Computed values

Crystal, Symmetry, System, Functional, ΔE_sub [eV]
α-iron disilicide, -, "Mn_Si, 1 in 16", HSE, 0.33
Rb2TiF5, P4/mmm, "Sn substituting for Ti, 1 in 4", PET-OMat-S (machine-learned potential), 3.39